r²SCAN gives a Ga atom (bonded to 5 O at 1.81 to 2.09 Å) in amorphous Ga2O3 (a-Ga2O3) (quenched structure 3, no defects) (remark: such values missed their lab check; a learned potential made the glass) a quadrupole coupling C_Q of ⁷¹Ga of -23.6 MHz and a field-gradient asymmetry η of 0.47.

PBEsol ΔSCF on r2SCAN geometries predicts that Ge on Si's site next to a vacancy of N in beta-Si3N4 in P63/m (charge +1, on the N site with 3 Si at 1.73 to 1.74 Å, atom: N with 2 Si at 1.71 to 1.74 Å and 1 Ge at 1.89 Å, 1.9 Å from the defect) (remark: such values missed their lab check) has a core-level N 1s binding-energy shift (relative to the same site in the perfect crystal) of 0.10 eV and a core-level N 1s binding-energy shift (relative to the mean over N's sites in the perfect crystal) of 0.20 eV.